{"compound": "Pd₃Au₂Al", "space_group": "No. 12", "system": "neutral V_Au center (site 3 of 3), 36-atom simulation cell, with respect to the elemental phases", "method": "MS-B86bl", "remark": "doubtful: it includes the strain energy of another functional's geometry", "E_form [eV]": 1.3}
{"compound": "CoNi₃Ge₂Si₂", "space_group": "No. 38", "system": "neutral V_Si center (10-fold site), 32-atom simulation cell, with respect to the elemental phases", "method": "AM05", "remark": "doubtful: it includes the strain energy of another functional's geometry", "E_form [eV]": 2.6}
{"compound": "CaZn₂Al₂", "space_group": "No. 139", "system": "neutral V_Ca center, 25-atom simulation cell, with respect to the elemental phases", "method": "vdW-DF2", "remark": "doubtful: it includes the strain energy of another functional's geometry", "E_form [eV]": 2.2}
{"compound": "AgCd₂GaS₂Se₂", "space_group": "No. 6", "system": "neutral V_S center (next to 2 Cd and 2 Ga), 32-atom simulation cell, with respect to the elemental phases", "method": "DFT-r2SCAN", "E_form [eV]": 3.4}
{"compound": "Ca₃Au₂Zn₉", "space_group": "No. 12", "system": "neutral V_Ca center (next to 2 Au and 14 Zn), 28-atom simulation cell, with respect to the elemental phases", "method": "DFT-PBEsol", "E_form [eV]": 2.6}
{"compound": "ScZrZn2", "space_group": "Fm-3m", "system": "neutral Sc vacancy, 32-atom cell, from the pure elements", "method": "DFT-PBEsol", "E_form [eV]": 2.6}
{"compound": "Ba3Ti2O6", "space_group": "I4/mmm", "system": "neutral Ba vacancy (9-fold site), 44-atom cell, from the pure elements", "method": "r2SCAN+rVV10", "E_form [eV]": 2.2}
{"compound": "Au3Bi2KRb2", "space_group": "R-3m", "system": "neutral antisite Rb on the K sublattice, 32-atom supercell, elemental reference states", "method": "DFT-PBEsol", "E_form [eV]": -0.1}
{"compound": "YWN₃", "space_group": "No. 63", "system": "neutral V_N center (4-fold site), 30-atom simulation cell, with respect to the elemental phases", "method": "DFT-PBEsol", "E_form [eV]": 3.1}
{"compound": "Ti₂Pt₃Pd₃", "space_group": "No. 194", "system": "neutral Ti_Pd center, 48-atom simulation cell, with respect to the elemental phases", "method": "r2SCAN+D3(BJ)", "E_form [eV]": 0.3}
{"compound": "Mg₅In₆Al", "space_group": "No. 71", "system": "neutral V_In center (next to 1 Al, 4 In and 7 Mg), 36-atom simulation cell, with respect to the elemental phases", "method": "DFT-r2SCAN", "E_form [eV]": 0.7}
{"compound": "Al₄NPAs₂", "space_group": "No. 25", "system": "neutral V_As center, 32-atom simulation cell, with respect to the elemental phases", "method": "MACE-MPA-0 (machine-learned potential)", "E_form [eV]": 1.9}
{"compound": "TiCoSi", "space_group": "No. 129", "system": "neutral V_Co center, 24-atom simulation cell, with respect to the elemental phases", "method": "DFT-r2SCAN", "E_form [eV]": 2.1}
{"compound": "rhombohedral LaCuO₃", "system": "neutral V_Cu center, 40-atom simulation cell, with respect to the elemental phases", "method": "vdW-DF", "E_form [eV]": 2.7}
{"compound": "Cu2CdGeS4", "space_group": "I-42m", "system": "neutral Cu-on-Cd antisite, 32-atom cell, from the pure elements", "method": "MS0", "remark": "doubtful: it includes the strain energy of another functional's geometry", "E_form [eV]": 0.9}
{"compound": "V2RhPt", "space_group": "Cmmm", "system": "neutral V-on-Pt antisite, 32-atom cell, from the pure elements", "method": "DFT-HSE06", "remark": "doubtful: it includes the strain energy of another functional's geometry", "E_form [eV]": 1.8}
{"compound": "YScN₂", "space_group": "No. 12", "system": "neutral V_N center (next to 1 Sc and 5 Y), 32-atom simulation cell, with respect to the elemental phases", "method": "SevenNet-l3i5+D3(BJ) (machine-learned potential)", "E_form [eV]": 3.5}
{"compound": "Zr₅Pb₃P", "space_group": "No. 193", "system": "neutral V_Zr center (8-fold site), 36-atom simulation cell, with respect to the elemental phases", "method": "r2SCAN+SOC", "remark": "doubtful: it includes the strain energy of another functional's geometry", "E_form [eV]": 1.9}
{"compound": "KInW₂O₈ (potassium indium tungstate)", "space_group": "No. 164", "system": "neutral V_O center (3-fold site), 36-atom simulation cell, with respect to the elemental phases", "method": "DFT-PBEsol", "E_form [eV]": 4.4}
{"compound": "NbSi₄C₅", "space_group": "No. 119", "system": "neutral V_C center (site 2 of 3), 50-atom simulation cell, with respect to the elemental phases", "method": "DFT-r2SCAN", "remark": "doubtful: the cells may differ in a second way, such as a distortion that only some of them made, so their differences needn't come from the stated change", "E_form [eV]": 4.4}
{"compound": "Nb₃WMo₂", "space_group": "No. 65", "system": "neutral Nb_Mo center, 24-atom simulation cell, with respect to the elemental phases", "method": "PET-OMat-S (machine-learned potential)", "E_form [eV]": 0.2}
{"compound": "YZr2Ga9", "space_group": "P4/mmm", "system": "neutral Zr vacancy, 24-atom cell, from the pure elements", "method": "DFT-r2SCAN", "remark": "doubtful", "E_form [eV]": 2.2}
{"compound": "ZrBi", "space_group": "P213", "system": "neutral Bi-on-Zr antisite, 32-atom cell, Zr-rich", "method": "BEEF-vdW", "remark": "doubtful: it includes the strain energy of another functional's geometry", "E_form [eV]": 2.9}
{"compound": "Ti₅B₂Se", "space_group": "No. 140", "system": "neutral Se_Ti center (3-fold site), 32-atom simulation cell, with respect to the elemental phases", "method": "DFT-r2SCAN", "E_form [eV]": 1.3}